## CaCo₂O₄ (Pmmn)
DFT (r2SCAN) results
volume per atom: 10.7 Å^3/atom